Computed values

Within PBEsol ΔSCF on r2SCAN+rVV10 geometries, a surface Al atom (bonded to 5 O, and to O of the adsorbate; 2.0 Å below the adsorbate-free surface's top heavy atom) beside intact adsorbed MeCHO on a-Al2O3 (7.2 OH/nm²) (surface concentration Γ = 0.90 nm⁻²) (remark: one small patch, and a learned potential made the glass; the surface is metastable, as it has a lower form; at best metastable, as a reacted form is lower) is found to have a XPS chemical shift of Al 2p3/2 from the substrate component of 0.64 eV.